Simulation summary

With HSE06 hybrid DFT, we obtain for Re_Si in elemental silicon (charge 0, spin 1/2, about D2d symmetry, nucleus: Si with 4 Si at 2.35 to 2.36 Å, 4.51 Å from the atom with the most spin, mean of 8 alike) (remark: a mean over unlike nuclei or directions; the isotropic part lacks core polarization) a principal ²⁹Si hyperfine value (smallest in size) of 0.62 MHz, a principal ²⁹Si hyperfine value (middle in size) of 1.21 MHz and a principal ²⁹Si hyperfine value (largest in size) of 1.27 MHz.

Calculations on a vacancy of Si next to interstitial H in 3C-SiC in F-43m (3C polytype, charge 0, spin 3/2, about C3v symmetry, nucleus: Si with 4 C at 1.85 to 1.89 Å, 1.85 Å from the atom with the most spin, mean of 6 alike) with HSE06 hybrid DFT (remark: a state with opposed spins is lower; not HSE06's ground state; the isotropic part lacks core polarization) yield a principal ²⁹Si hyperfine value (smallest in size) of 10.6 MHz, a principal ²⁹Si hyperfine value (middle in size) of 10.7 MHz and a principal ²⁹Si hyperfine value (largest in size) of 11.2 MHz.